Computed values

Q: What does harmonic transition-state theory on optB88-vdW//rev-vdW-DF2 give for splitting of chemisorbed SiI3 into adsorbed SiI2 and an iodine adatom on Si-terminated CoSi2(111) (remark: the same calculation in rev-vdW-DF2 missed its lab check on barriers)?
A: The log10 of the forward rate constant in s⁻¹ (200 °C) is 11.7, the log10 of the forward rate constant in s⁻¹ (300 °C) is 11.8, the log10 of the forward rate constant in s⁻¹ (400 °C) is 11.9 and the log10 of the backward rate constant in s⁻¹ (300 °C, per site at unit coverages) is 8.5.

Q: What does PBEsol + Boltzmann transport with a constant relaxation time give for Pt5AgP (P4/mmm) (r2SCAN structure) (remark: the same calculation in r2SCAN missed its lab check on Hall coefficients for a constant mean free path; the lattice has imaginary phonons at 295 K in one or more functionals; the mean Hall coefficient's sign depends on the scattering that is assumed)?
A: The ordinary weak-field Hall coefficient at 295 K (negative if electron-like) (field along a) is 0.281 ×10⁻¹⁰ m³/C, the ordinary weak-field Hall coefficient at 295 K (negative if electron-like) (field along c) is -1.03 ×10⁻¹⁰ m³/C and the ordinary weak-field Hall coefficient at 295 K (negative if electron-like) (averaged over directions) is -0.156 ×10⁻¹⁰ m³/C.